DFT results

DFT-HSE06 gives Ta on Al's site in wurtzite AlN (space group P63mc) (charge +1, 1 unpaired electron) (remark: from a small supercell, whose images affect the defect strongly; the force constants are rough) a force constant k of the Ta–N stretch (2 nearest N atoms) of 13.5 eV/Å², a Ta–N bond-stretching force constant k (3rd closest N atom) of 15.0 eV/Å² and a bond-stretching force constant k between Ta and its 4th closest N atom of 10.9 eV/Å².